Computed values

formula & case & method & remark & result \\
\hline
elementary step Al(CH$_{3}$)ClI* → AlClI* + CH$_{3}$* over Al/Cu-terminated η2-CuAl(001) with lattice axes ordered b < c < a & - & harmonic transition-state theory on rev-vdW-DF2 & this method missed its lab check on barriers; no saddle was found on the path & log10(k$_{f}$/s⁻¹) at 200 °C 7.6; log10(k$_{f}$/s⁻¹) at 300 °C 8.7; log10(k$_{f}$/s⁻¹) at 400 °C 9.5; log10 of the reverse rate constant in s⁻¹ at 300 °C, per site at unit coverages 10.3; log10 of the reactive sticking coefficient at 300 °C 0.0 \\
the reaction H2O* → OH* + H* on Ru(0001) precovered with 5.9 C2H5 per nm² & 1.02 nm² cell & harmonic transition-state theory on r²SCAN+rVV10//rev-vdW-DF2 & the same calculation in rev-vdW-DF2 missed its lab check on clean surfaces' barriers & log10(k$_{f}$/s⁻¹) at 200 °C 6.3; log10(k$_{f}$/s⁻¹) at 300 °C 7.1; log10(k$_{f}$/s⁻¹) at 400 °C 7.6; log10 of the reverse rate constant in s⁻¹ at 300 °C, per site at unit coverages 3.6; log10 of the reactive sticking probability at 300 °C, assuming no blocking by the layer -5.0 \\
reaction Ru(EtCp)* → Ru(cyclo[C(CH2CH2)CHCHCHCH])* + H* on Al/Ru-terminated RuAl(110) & - & harmonic transition-state theory on RPBE//rev-vdW-DF2 & - & log10(k$_{f}$/s⁻¹) at 200 °C 4.6; log10(k$_{f}$/s⁻¹) at 300 °C 5.9; log10(k$_{f}$/s⁻¹) at 400 °C 6.9; log10 of the reverse rate constant in s⁻¹ at 300 °C, per site at unit coverages 9.6 \\
dissociation of adsorbed HCl into Cl and H on the mixed Al/Co-terminated (110) surface of CoAl at a precoverage of 7.7 Cl per nm² & 0.91 nm² surface supercell & harmonic transition-state theory on rev-vdW-DF2 & this method missed its lab check on clean surfaces' barriers; the saddle is mainly another motion than the bond's breaking & log10(k$_{f}$/s⁻¹) at 200 °C 9.0; log10(k$_{f}$/s⁻¹) at 300 °C 9.5; log10(k$_{f}$/s⁻¹) at 400 °C 9.9; log10 of the reverse rate constant in s⁻¹ at 300 °C, per site at unit coverages 1.1 \\
reaction Co(acac)3* → Co(CH3C(O)CHC(CH2)O)(acac)2* + H* on Co/Si-terminated CoSi(100) precovered with 3.8 I per nm² & 1.56 nm² cell, acac: acetylacetonate & harmonic transition-state theory on RPBE//rev-vdW-DF2 & the search may have missed a lower arrangement of the layer; may be too fast, as any rise to the separated fragments isn't counted; the reactant is unbound in this method, so this means little & log10(k$_{f}$/s⁻¹) at 200 °C 1.6; log10(k$_{f}$/s⁻¹) at 300 °C 3.7; log10(k$_{f}$/s⁻¹) at 400 °C 5.1 \\
AlH$_{2}$I* → AlH$_{2}$* + I* on the Al-terminated Ni$_{2}$Al$_{3}$(10-11) surface & - & harmonic transition-state theory on rev-vdW-DF2 & this method missed its lab check on barriers & log10(k$_{f}$/s⁻¹) at 200 °C 10.5; log10(k$_{f}$/s⁻¹) at 300 °C 10.9; log10(k$_{f}$/s⁻¹) at 400 °C 11.2; log10 of the reverse rate constant in s⁻¹ at 300 °C, per site at unit coverages 9.2; log10 of the reactive sticking coefficient at 300 °C 0.0 \\
SiH$_{3}$CH$_{3}$(ads) → CH$_{3}$(ads) + SiH$_{3}$(ads) on Si-terminated WSi$_{2}$(112) (tetragonal phase) precovered with 4.0×10¹⁴ N(CH$_{3}$)$_{2}$ per cm² & 1.24 nm² surface supercell & harmonic transition-state theory on rev-vdW-DF2 & this method missed its lab check on clean surfaces' barriers; the barrier may be too low, as DFT didn't follow the whole path & log10(k$_{f}$/s⁻¹) at 200 °C -5.6; log10(k$_{f}$/s⁻¹) at 300 °C -2.3; log10(k$_{f}$/s⁻¹) at 400 °C 0.0; log10 of the reverse rate constant in s⁻¹ at 300 °C, per site at unit coverages -4.5; log10 of the reactive sticking probability at 300 °C, assuming no blocking by the layer -15.1 \\
the reaction Hf(NH2)F2* → HfF2* + NH2* on Hf/N-terminated HfN(100) & - & harmonic transition-state theory on r²SCAN+rVV10//rev-vdW-DF2 & the same calculation in rev-vdW-DF2 missed its lab check on barriers & log10(k$_{f}$/s⁻¹) at 200 °C 0.3; log10(k$_{f}$/s⁻¹) at 300 °C 2.4; log10(k$_{f}$/s⁻¹) at 400 °C 3.9; log10 of the reverse rate constant in s⁻¹ at 300 °C, per site at unit coverages 8.5 \\